Au2Pd3Sn2 in C2/m by r2SCAN => lattice constant a 9.107 Å, lattice constant b 4.090 Å, lattice constant c 6.658 Å, density 12.89 g/cm³, mean distance to the nearest neighbour 2.772 Å, β of the conventional cell 99.06 °